Computed values

[the study of adsorption in HSE06 (starting from r2SCAN's structures)] (001)-oriented HfTiAs surface [No. 139]: adsorption energy E_ads of NH calculated with the HSE06 hybrid functional = -0.64 eV, adsorption energy E_ads of N2 calculated with the HSE06 hybrid functional = -0.89 eV, HSE06 adsorption energy difference (NH minus N2) = 0.25 eV